Calculated properties

MgNi2O4(012) surface in Pmma; PET-MAD, on structures that it relaxed and DFT didn't (remark: on (012), C next to Ni, H to O); MLIP energy of adjacent coadsorbed CH4 fragments (MLIP-relaxed structures) -0.63 eV
RuW5N6(110) surface in I4/mmm; PET-MAD, on structures that it relaxed and DFT didn't (remark: on the RuW3N2 side of (110), C next to Ru, H to Ru and W); MLIP energy of adjacent coadsorbed CH4 fragments (MLIP-relaxed structures) -0.28 eV
orthorhombic YTiO3(010) surface; PET-MAD, on structures that it relaxed and DFT didn't (remark: on (010), next to Ti and Y); MLIP energy of adjacent coadsorbed CH4 fragments (MLIP-relaxed structures) -1.13 eV